Task: estimate the PET-MAD-S 1.6 (machine-learned potential) result for IrIn6TeSe (space group P-62c).
Answer: volume 24.7 Å³/atom

Q: What does PBEsol+DMFT give for Pt5Rh2 (space group C2/m)?
A: The largest lasting moment of a d shell in the paramagnet is 0.262 μB, the largest instantaneous moment of a d shell is 1.311 μB and the mass enhancement of the quasiparticles is 1.121.

Task: estimate the PET-OMat-S (machine-learned potential) result for CdNi4Y (space group F-43m) (-0.5% biaxial strain in the (001) plane).
Answer: volume 14.4 Å³/atom

Q: What does r²SCAN give for γ-molybdenum monocarbide (space group P-6m2)?
A: The elastic constant C13 is 165.8 GPa, the elastic constant C33 is 893.1 GPa, the elastic constant C44 is 264.7 GPa, the Poisson's ratio (Hill average) is 0.219, the longitudinal speed of sound in a polycrystal is 8.978 km/s and the transverse speed of sound in a polycrystal is 5.383 km/s.
As measured, MoC (hexagonal) has a Poisson's ratio of 0.204.